First-principles data

At the r2SCAN+rVV10 level, La5Sn2P2 [Cmce] shows a formation energy of -1.24 eV/atom.

According to DFT-r2SCAN, Sr7Y6SeF30 [R-3] has an elastic constant (C11) of 166 GPa, an elastic constant (C12) of 65.5 GPa, an elastic constant (C13) of 55.2 GPa, an elastic constant (C33) of 160 GPa, an elastic constant (C44) of 41.8 GPa and an elastic constant (C14) of -5.2 GPa.